Simulation summary

We ran DFT-HSE06 on O diffusing interstitially in wurtzite gallium nitride (path: the lowest for long-range travel within one plane, charge 0) (remark: not checked against measurements) and found that its barrier height for migration is 2.17 eV.

We ran DFT-PBEsol on Co diffusing interstitially in 4H-silicon carbide (path: the lowest for long-range travel within one plane, charge +1) (remark: not checked against measurements) and found that its barrier height for migration is 1.69 eV and its ΔVm (> 0 if the migration barrier rises under compression) is 6.2 Å3.

When H migration by the interstitial mechanism in HfO2 (Pca21) (path: the lowest for long-range travel along one line, charge -1) is calculated with DFT-r2SCAN (remark: not checked against measurements), the barrier height for migration is 0.81 eV, the ΔVm (> 0 if the migration barrier rises under compression) is -2.1 Å3, the rate of change of the diffusion barrier with equibiaxial tensile strain in the (001) plane is 122 meV/% and the slope of the hopping barrier versus tensile strain for uniaxial loading along [100] is -5 meV/%.

When the Al vacancy on Al-terminated I4/mmm Al4Ca(112) (ideal cut, lowest-energy termination) is calculated with DFT-PBEsol (remark: the same calculation in r2SCAN missed its lab check on pure metals' adatoms; a lower path may exist), the migration barrier across [-110] is 1.00 eV and the Ea of diffusion ⊥ [-110], formation energy included, stoichiometric crystal at 300 °C is 1.79 eV.

We ran RPBE on the Co adatom on Si-terminated fluorite CoSi2(111) (unreconstructed surface, lowest-energy termination) (remark: the same calculation in r2SCAN missed its lab check on pure metals' adatoms; a lower form of the defect may exist; this ideal face wouldn't be stable in equilibrium) and found that its barrier height for migration is 1.41 eV and its activation energy Q for diffusion, formation plus migration, at exact stoichiometry and 300 °C is 2.16 eV.

We ran DFT-PBEsol on diffusion of the interstitial H along the Σ3 (111)[1-10] symmetric tilt grain boundary in CsCl-type RhAl (remark: not checked against measurements) and found that its migration activation energy Ea,m parallel to [1-10] is 0.81 eV, its migration activation energy Ea,m parallel to [11-2] is 0.81 eV, its lowest-direction migration energy relative to bulk is 0.46 eV and its migration barrier in the easiest direction minus the bulk's, plus the segregation energy is -0.53 eV.

When vacancy-mediated migration of Mg in ruthenium aluminide (Pm-3m) (Al-site substitutional–vacancy pair, vacancy also on the Al site) is calculated with RPBE on r2SCAN geometries (remark: not checked against measurements; a structure wasn't relaxed in its final electronic state; an upper bound; activation energies built on it missed their lab check), the activation energy for migration in three dimensions is 3.11 eV and the energy of the highest solute–vacancy exchange transition state above the lowest-energy solute–vacancy pair is 2.94 eV.

When Si vacancy in Hf2Si (I4/mcm) is calculated with DFT-PBEsol (remark: the same calculation in r2SCAN missed its lab check on diffusion in compounds; a lower path may exist), the activation energy for migration within the ab plane is 6.37 eV and the activation energy for diffusion in the basal plane (formation + migration), stoichiometric crystal at 300 °C is 8.95 eV.

When diffusion of the Ni vacancy in bulk fluorite NiSi2 is calculated with RPBE (remark: not checked against measurements), the migration energy (Em) is 1.84 eV.

When P diffusing interstitially in zincblende gallium arsenide (F-43m) (path: the lowest for long-range travel, charge +1) is calculated with DFT-r2SCAN, the barrier height for migration is 0.66 eV.

When Co diffusing interstitially in ditungsten carbide (P-31m) is calculated with HSE06 on r2SCAN geometries (remark: not checked against measurements; a hybrid on so coarse a k-mesh is unreliable in a metal), the activation energy for migration in three dimensions is 2.09 eV.

When surface V_Ni on NiAl(110) (CsCl prototype, Al/Ni termination) (surface reconstruction not considered) is calculated with DFT-PBEsol (remark: the same calculation in r2SCAN missed its lab check on pure metals' adatoms), the barrier height for migration along the [001] direction is 2.03 eV, the E_f + Em, diffusion ∥ [001], stoichiometric, 300 °C is 2.72 eV, the migration barrier across [001] is 1.80 eV and the Ea of diffusion ⊥ [001], formation energy included, stoichiometric crystal at 300 °C is 2.49 eV.

When Si migration by the vacancy mechanism in Ta2N (P-31m) (on Ta's site, paired with a vacancy of Ta) is calculated with RPBE on r2SCAN geometries (remark: not checked against measurements; activation energies built on it missed their lab check), the activation energy for migration in three dimensions is 3.38 eV and the energy of the highest solute–vacancy exchange transition state above the lowest-energy solute–vacancy pair is 3.38 eV.

We ran DFT-r2SCAN on V_Ir migration along the CsCl-type IrAl Σ3(111)[1-10] STGB (remark: not checked against measurements) and found that its migration activation energy Ea,m parallel to [1-10] is 2.00 eV, its migration activation energy Ea,m parallel to [11-2] is 2.00 eV, its lowest-direction migration energy relative to bulk is -2.77 eV and its migration barrier in the easiest direction minus the bulk's, plus the segregation energy is -1.55 eV.

When the Ru–vacancy pair moving on the W sublattice in tungsten (Im-3m) (path: the lowest for long-range travel) is calculated with DFT-r2SCAN, the barrier height for migration is 1.85 eV.

We ran DFT-r2SCAN on vacancy-mediated migration of Mo in titanium disilicide (Fddd) (substituting for Ti, as a complex with a vacant Ti site, axes ordered a < b < c) (remark: not checked against measurements; activation energies built on it missed their lab check) and found that its activation energy for migration in three dimensions is 5.25 eV and its energy of the highest solute–vacancy exchange transition state above the lowest-energy solute–vacancy pair is 5.25 eV.